Task: estimate the DFT (PBEsol) result for CoNi5 [P4/mmm] (+0.8% uniaxial strain along [110]).
Answer: density of states within about 0.2 eV of the Fermi level 1.379 states/eV per atom, spin polarisation near the Fermi level -75.71 %, largest spin moment on one atom 1.714 μB, energy relative to the unstrained cell 0.409 meV/atom and uniaxial stress, positive in tension 1.529 GPa

Q: What does HSEsol give for Rh$_{2}$In$_{2}$Sn [P-3m1, trigonal] ((0001) plane strained biaxially by -1.5%)?
A: The density of states within about 0.2 eV of the Fermi level is 0.312 states/eV per atom, the energy relative to the unstrained cell is 7.309 meV/atom and the mean in-plane stress, positive in tension is -4.184 GPa.

Task: estimate the TM result for ScHfP2 [R-3m].
Answer: density of states within about 0.2 eV of the Fermi level 0.341 states/eV per atom and mean Fermi velocity 7.019 10⁵ m/s

Q: What does HSE06 hybrid DFT give for AgAuCuSbTe$_{4}$ [P222, orthorhombic]?
A: The density of states within about 0.2 eV of the Fermi level is 0.546 states/eV per atom.

Q: What does DFT (PBEsol) give for Y$_{2}$RhGa$_{3}$ [Cm, monoclinic]?
A: The density of states within about 0.2 eV of the Fermi level is 0.592 states/eV per atom, the shear modulus (Hill average) is 44.10 GPa, the Young's modulus (Hill average) is 114.7 GPa, the Drude plasma energy (mean over directions) is 3.779 eV, the resistivity times mean free path, ρλ (mean over directions) is 15.66 10⁻¹⁶ Ω m² and the Poisson's ratio (Hill average) is 0.301.

Q: What does r2SCAN meta-GGA give for W3Ti [Pmm2] (on the lattice of W3Mo) (remark: doubtful)?
A: The density of states within about 0.2 eV of the Fermi level is 0.835 states/eV per atom.

Task: estimate the WC result for Hf$_{2}$Ti$_{2}$P [P-3m1, trigonal] (remark: doubtful: the average over energy may be far from the value at the Fermi level itself, and can even change the other way).
Answer: density of states within about 0.2 eV of the Fermi level 1.072 states/eV per atom

Task: estimate the r2SCAN meta-GGA result for Ta2NbWRu2 [Cmmm] (-3% uniaxial strain along [001]).
Answer: density of states within about 0.2 eV of the Fermi level 0.622 states/eV per atom, energy relative to the unstrained cell 13.09 meV/atom and uniaxial stress, positive in tension -9.091 GPa

Task: estimate the DFT-LDA result for Nb$_{2}$TaIr [P4$_{2}$/mmc, tetragonal].
Answer: density of states within about 0.2 eV of the Fermi level 0.617 states/eV per atom

Q: What does HSE06 hybrid DFT give for Hf$_{3}$PbC [Cmcm, orthorhombic]?
A: The density of states within about 0.2 eV of the Fermi level is 0.341 states/eV per atom.

Q: What does DFT-LDA give for Zr$_{2}$ZnIn [I4/mmm, tetragonal]?
A: The density of states within about 0.2 eV of the Fermi level is 0.732 states/eV per atom and the mean Fermi velocity is 4.419 10⁵ m/s.

Task: estimate the HSE06 hybrid DFT result for LuIr [P6$_{3}$/mmc, hexagonal] (-2.4% uniaxial deformation along [0001]).
Answer: density of states within about 0.2 eV of the Fermi level 0.684 states/eV per atom, mean Fermi velocity 3.468 10⁵ m/s and uniaxial stress, positive in tension -1.807 GPa